First-principles data

antimony substituted for silicon at the (110) twin boundary in MnP-structured NiSi, on a Si site at a distance of 1.9 Å from the grain boundary plane, 1 solute atom per 0.68 nm² of boundary by DFT (r2SCAN) (remark: not checked against measurements) → solute segregation energy, referenced to a substitutional site in bulk NiSi (negative values favour segregation) 0.04 eV